DFT results

When wurtzite-type ZnO with beryllium substituted on 33.3% of the cation sites (stress-free, one quasi-random Zn32Be16O48 cell, uniform polarization reversal through the layered hexagonal structure) is calculated with r2SCAN (remark: not checked against measurements), the ferroelectric switching barrier is 205.0 meV per formula unit, the energy difference between the reversed and initial states at fixed dopant positions is 0.2 meV per formula unit and the spontaneous polarisation along c, taken as half the switched charge is 95.1 μC/cm². We ran LDA on wurtzite AlN with Mg on 16.7% of the cation sites and Ta on 8.33% of the cation sites ((0001) film at -3% biaxial strain, one quasi-random Al36Mg8Ta4N48 cell, lowest unconstrained path found for polarization reversal in 48 formula units) (remark: not checked against measurements) and found that its ferroelectric switching barrier is 94.5 meV per formula unit. When wurtzite-type AlN with boron substituted on 16.7% of the cation sites ((0001) film at -1% biaxial strain, one quasi-random Al40B8N48 cell, lowest unconstrained path found for polarization reversal in 48 formula units) is calculated with r2SCAN (remark: not checked against measurements), the ferroelectric switching barrier is 80.2 meV per formula unit. We ran HSE06 on r²SCAN+rVV10 geometries on wurtzite AlN with Zn on 12.5% of the cation sites and Ti on 12.5% of the cation sites (stress-free, one quasi-random Al36Zn6Ti6N48 cell, uniform polarization reversal through the layered hexagonal structure) (remark: not checked against measurements) and found that its ferroelectric switching barrier is 158.5 meV per formula unit.